DFT results

1. K₂NaP (No. 216): LDA formation enthalpy -0.4 eV per atom